Calculated properties

Within MS1, a MnCoPtGa(110) slab (space group No. 216) (8.4 Å film) is found to have a net moment of 1.34 μB per atom. A titanium atom occupying a zirconium lattice site (Ti$_{\mathrm{Zr}}$) (13-fold site) in Zr$_6$RuBi$_2$ (space group No. 157) (1 in 18) was studied in DFT (LDA), where its density of states within about 0.4 eV of the Fermi level equals 0.973 states/eV per atom. Within HISS, a neutral Zn-on-C antisite in V4ZnC2S (space group P-6m2) (32-atom cell) is found to have a density of states within about 0.4 eV of the Fermi level of 0.392 states/eV per atom. Within optB88-vdW, HfNb$_2$Zr$_3$GeSi$_2$ (space group No. 38) (remark: doubtful: it includes the strain energy of another functional's geometry) is found to have an energy of formation of -0.50 eV per atom.